Simulation summary

formula, space group, theory, remark, mixing energy relative to VNi3 and NbNi3 in the P63/mmc structure [meV per atom]
hexagonal Ni6VNb, "P-6m2, no. 187", r2SCAN+rVV10, doubtful: it includes the strain energy of another functional's geometry, 18.21